Calculated properties

Li3Co2GaO6 (space group P-3m1, no. 164) by r²SCAN+U => electronic permittivity 4.68, lowest optical vibration at Γ 70 cm⁻¹, highest vibration at Γ, with the longitudinal shift 698 cm⁻¹, lowest polar vibration 237 cm⁻¹, static birefringence 0.73
LaNbO3(TeO3) (space group P-1, no. 2) by hybrid DFT (HSE06) => electronic permittivity 4.14, lowest optical vibration at Γ 66 cm⁻¹, highest vibration at Γ, with the longitudinal shift 975 cm⁻¹
spinel CoCr2O4 (space group Fd-3m) by HSE06, on the structure from r²SCAN+U => electronic permittivity 4.71
cation-ordered orthorhombic ZnTiN2 by DFT (r2SCAN) => electronic permittivity 7.25, lowest optical vibration at Γ 124 cm⁻¹, highest vibration at Γ, with the longitudinal shift 821 cm⁻¹, mean frequency of the polar vibrations 407 cm⁻¹